Within r2SCAN+rVV10, initially bare rutile TiO2(110), after replacing 5.2 O per nm² by 2 Br each (1.15 nm² cell) (remark: a rebuilt layer, which a real surface needn't reach; from a provisional projection; sensitive to the slab's thickness) is found to have a mean Br-Ti ICOHP for added bromine bonded to 2 Ti of -2.44 eV and a mean ICOBI per Br–Ti bond, added Br with 2 Ti neighbors of 0.49.